Simulation summary

orthorhombic Y2Ni2Pt [Immm] by r2SCAN meta-GGA => shortest Ni–Ni distance 2.37 Å, Ni–Pt nearest-neighbor distance 2.58 Å, Y–Ni nearest-neighbor distance 2.77 Å
tetragonal Ti2ReB2 [P4/mbm] by r2SCAN meta-GGA => shortest B–B distance 1.82 Å, Ti–B nearest-neighbor distance 2.37 Å, Re–B nearest-neighbor distance 2.41 Å
ZrCrZn11 [C2/m] by r2SCAN meta-GGA => shortest Zn–Zn distance 2.52 Å, Cr–Zn nearest-neighbor distance 2.56 Å, Zr–Zn nearest-neighbor distance 3.03 Å
PdCuAl3 [Cmc21] by r2SCAN meta-GGA => Cu–Al nearest-neighbor distance 2.49 Å, Pd–Al nearest-neighbor distance 2.58 Å
triclinic C11H16N3O8P [P-1] by r2SCAN+rVV10 => H–O nearest-neighbor distance 0.98 Å, C–H nearest-neighbor distance 1.08 Å, O–N nearest-neighbor distance 1.22 Å, C–O nearest-neighbor distance 1.24 Å, shortest C–C distance 1.37 Å, C–P nearest-neighbor distance 1.79 Å
rhombohedral Rb2Pu3ZrO12 [R-3] by r2SCAN+U => Pu–O nearest-neighbor distance 1.91 Å, Zr–O nearest-neighbor distance 2.08 Å, Rb–O nearest-neighbor distance 3.19 Å
triclinic Cs2Li2SiSe4 [P-1] by r2SCAN+rVV10 => Si–Se nearest-neighbor distance 2.23 Å, Li–Se nearest-neighbor distance 2.48 Å, Cs–Se nearest-neighbor distance 3.52 Å
orthorhombic Ni2SiP [Pbca] by r2SCAN meta-GGA => Ni–P nearest-neighbor distance 2.22 Å, Ni–Si nearest-neighbor distance 2.29 Å
orthorhombic V2WGe6 [C222] by r2SCAN meta-GGA => shortest Ge–Ge distance 2.57 Å, V–Ge nearest-neighbor distance 2.60 Å, W–Ge nearest-neighbor distance 2.64 Å
Y3Sc4Pt4 [Immm] by r2SCAN meta-GGA => Sc–Pt nearest-neighbor distance 2.66 Å, Y–Pt nearest-neighbor distance 3.05 Å
cubic Sr4CrTa3O12 [Im-3m] by r2SCAN+U => Ta–O nearest-neighbor distance 1.99 Å, Cr–O nearest-neighbor distance 2.00 Å, Sr–O nearest-neighbor distance 2.82 Å
monoclinic PdPtSn [P2_1/m] by r2SCAN meta-GGA => Pd–Sn nearest-neighbor distance 2.64 Å, Pt–Sn nearest-neighbor distance 2.71 Å
monoclinic ScHf4Al [C2/m] by r2SCAN meta-GGA => shortest Hf–Hf distance 3.02 Å, Hf–Al nearest-neighbor distance 3.07 Å, Sc–Hf nearest-neighbor distance 3.07 Å
monoclinic Cs2Cu2Si8O19 [P2_1/m] by r2SCAN meta-GGA => Si–O nearest-neighbor distance 1.58 Å, Cu–O nearest-neighbor distance 1.89 Å, Cs–O nearest-neighbor distance 3.12 Å
monoclinic CsSnIF2 [Pm] by r2SCAN+rVV10 => Sn–F nearest-neighbor distance 2.01 Å, Cs–F nearest-neighbor distance 2.85 Å, Sn–I nearest-neighbor distance 2.98 Å
Sr2MnHfS5 [Cmc21] by r2SCAN meta-GGA => Mn–S nearest-neighbor distance 2.32 Å, Hf–S nearest-neighbor distance 2.48 Å, Sr–S nearest-neighbor distance 2.93 Å